the Na2Se(110) [Fm-3m]/GaAs(110) [F-43m] interface was studied in r²SCAN+rVV10 with HSE06 band edges, where its Ev(film) - Ev(substrate) equals -1.69 eV and its Ec(film) - Ec(substrate) equals -0.0528 eV.
Within r²SCAN+rVV10 with HSE06 band edges, the Ag5SbS4(010) [Cmc21]/BaAgP(0001) [P63/mmc] interface, coincidence cell 2 is found to have an Ev(film) - Ev(substrate) of -1.61 eV and an Ec(film) - Ec(substrate) of -0.869 eV.